First-principles data

| formula | system | functional | remark | result |
|---|---|---|---|---|
| C2* decomposition to 2 C* over Al₃Sc(111) with mixed Al–Sc termination | - | harmonic transition-state theory on r²SCAN+rVV10//rev-vdW-DF2 | the same calculation in rev-vdW-DF2 missed its lab check on barriers; an adsorbed atom has sunk below the surface | log10 of the backward rate constant in s⁻¹ (300 °C, per site at unit coverages) -2.9 |
| 4H-SiC/SiO₂ heterostructure formed on the polar faces | model's only O atom bonded to one H and one Si in the amorphous SiO2 in a stack | PBEsol on HSE06 geometries | atoms' shifts narrowly missed their lab check; one small model of the interface | initial-state O 1s binding-energy shift (relative to the mean line inside the amorphous SiO2) -0.69 eV |
| amorphous In-Zn oxide (In:Zn = 1:3) | Zn atom (bonded to 4 O; 2.66 Å from the defect) at interstitial H (charge +1; as a hydroxyl; nearest metals Zn at 2.3 Å, Zn at 2.4 Å, Zn at 2.5 Å, Zn at 2.6 Å and Zn at 2.7 Å) | r²SCAN | not checked against measurements; a learned potential made the glass; without the cell's charged background, about 0.2 eV higher per unit of positive charge; with the core hole its sign may differ | initial-state Zn 1s binding-energy shift (relative to its element's mean in the defect-free film) -0.31 eV; initial-state Zn 1s binding-energy shift (relative to the same atom without the defect) 0.08 eV |
| one Zn atom on free-standing monolayer 1T-HfS2 with two S vacancies, one in each face and as close as they can be | - | r²SCAN+rVV10 | not checked against measurements | barrier to pass through the sheet from where it lands 0.89 eV |
| the gas-phase dissociative electron attachment e⁻ + nPrCHO → CH3CH2CH2CO + H⁻ | parent molecule: butanal | r²SCAN-D4//ωB97X-D3(BJ) | not checked against measurements | thermochemical threshold energy at 0 K 2.92 eV |
| adsorbed WOCl₃ on Si-terminated tetragonal WSi₂(112) | - | rev-vdW-DF2 | the surface itself rearranges; some starts fell apart, so it may be short-lived | W-O bond length within the adsorbate 2.12 Å |
| the reaction RuO(CH2CHCHCH2)* → Ru(CH2CHCHCH2)* + O* on Ru(10-15) | - | rev-vdW-DF2 | this method puts whole depositions too far uphill; a bond is so stretched that an adsorbate may be little more than its pieces | reaction energy (each species adsorbed separately) -0.50 eV |
| ring opening of cyclic C6* to a C6* chain on the Al-terminated RuAl(100) surface | chain-C6: a chain of bare carbon atoms, ring-C6: a ring of bare carbon atoms | rev-vdW-DF2 | this method missed its lab check | activation barrier from the adsorbed reactant 0.39 eV |
| Al(CH₃)₃I* → Al(CH₃)₂I* + CH₃* on the Al-terminated γ-TiAl (110) surface | - | harmonic transition-state theory on rev-vdW-DF2 | this method missed its lab check on barriers; only an estimate, as no saddle converged; a reactant or product has no intact minimum; further bonds break past the saddle | log10 of the forward rate constant in s⁻¹ (200 °C) 8.6; log10 of the forward rate constant in s⁻¹ (300 °C) 9.4; log10 of the forward rate constant in s⁻¹ (400 °C) 10.0 |
| a-InGaZnO (In:Ga:Zn = 1:3:2) | O atom (bonded to 3 Ga; 3.77 Å from the defect) at interstitial H (charge -1; as a hydroxyl; nearest metals Ga at 2.4 Å, Zn at 2.5 Å, In at 3.1 Å, Ga at 3.4 Å and Zn at 3.7 Å) | HSE06 on r²SCAN geometries | such values missed their lab check; a learned potential made the glass; it may ionize in a larger cell; metals trap two of the electrons, and in HSE06 such forms are almost never as stable as charge +1 | quadrupole coupling C_Q of ¹⁷O 6.07 MHz |
| hydroxylated monoclinic HfO₂(1̄11) surface (2.3 terminal OH/nm², 2.3 bridging OH/nm²) | intact adsorbed PH3, 0.76 nm⁻² coverage | r²SCAN on r²SCAN+rVV10 geometries | - | shift of the vacuum level by the adsorbate (relative to the adsorbate-free surface) -0.35 eV |
| hydrogenated amorphous silicon carbonitride (SiCN:H) with 39% H (modelled as Si36N22C28H54) | reaction Si-N + H2O → Si-OH + H-N of one molecule with one Si-N bond, at one 1.77 Å bond picked for a low transition state, with the attacked Si bonded to 2 N and 2 C, and the leaving N to 1 H and 2 Si at angles of 116° and 118° to the bond | r²SCAN+rVV10 | the glass is a bond-switching model | calculated gap of the cell at Γ (before the molecule comes) 3.94 eV; calculated gap of the cell at Γ (with the molecule beside it, before it reacts) 4.02 eV; calculated gap of the cell at Γ (in the product) 4.06 eV |
| amorphous oxide of Ga and Zn in the atomic ratio 1:2 | Zn atom (bonded to 4 O; 3.71 Å from the defect) at interstitial H (charge -1; as a hydroxyl; nearest metals Ga at 2.3 Å, Zn at 2.4 Å, Ga at 2.7 Å, Ga at 2.8 Å and Zn at 2.9 Å) | LAK on r²SCAN geometries | such values missed their lab check; a learned potential made the glass; metals trap two of the electrons, and in HSE06 such forms are almost never as stable as charge +1 | quadrupole coupling C_Q of ⁶⁷Zn -16.4 MHz |
| the reaction SiCl2N(CH3)2* → N(CH3)2* + SiCl2* on Si-terminated tetragonal MoSi2(112) | - | RPBE//rev-vdW-DF2 | - | activation barrier from the adsorbed reactant 0.24 eV |
| an isolated pair of neutral K and Ba atoms | lowest electronic state found, spin-unrestricted | scalar-relativistic ωB97M-V | unlike r2SCAN's | net number of unpaired spins (0.3 Å apart) 3; net number of unpaired spins (1.4 Å apart) 1 |
| one O2 molecule on free-standing pristine hexagonal bilayer SiO2 | - | transition-state theory on RPBE-D3(0) on r²SCAN+rVV10 geometries | not checked against measurements; rough, by a factor of ten or more; no tunnelling | log10 of the rate of crossing the barrier through the sheet in s⁻¹ (per opening, from the gas at 1 bar, 25 °C) -6.4; log10 of the rate of crossing the barrier through the sheet in s⁻¹ (per opening, from the gas at 1 bar, 400 °C) 0.0 |